First-principles data

rhombohedral HgHfSe2 (No. 166)
functional: DFT-r2SCAN
magnetization M: 0.0 μB/atom

hexagonal Ni2Be5 (No. 191)
functional: DFT-r2SCAN
magnetization M: 0.0 μB/atom

ZnMoF6 (R-3)
functional: r2SCAN+U
remark: the magnetic order is undecided
magnetization M: 0.2 μB/atom

cubic SrHg3F8 (No. 221)
functional: PBE0
magnetization M: 0.0 μB/atom